According to RPBE//r2SCAN+rVV10, the removal of one surface atom as In(g) on initially bare InP(110), after adsorbing 4.1 N per nm² (1.47 nm² cell) (remark: not checked against measurements; a rebuilt layer, which a real surface needn't reach; an upper bound) has a removal energy of the most easily removed site found, with surface species providing any ligands of 3.00 eV.

At the HSE06 level, a substitutional germanium impurity at the tellurium site in ordered Mg₀.₇₅Cd₀.₂₅Te (P4̄3m, cubic) (ordered alloy) shows a 0–0 transition energy for hole capture starting from charge state -1 of 1.47 eV, a lattice reorganization energy λ (h⁺ capture, initial q = -1) of 0.51 eV, an average phonon energy for hole capture in charge state -1 of 24 meV, a Huang–Rhys factor (lower bound) for hole capture in the -1 charge state of 21.2, a classical hole capture barrier from the configuration coordinate diagram (initial charge -1) of 0.45 eV and a luminescence peak if a centre of charge -1 captures a hole radiatively of 0.96 eV.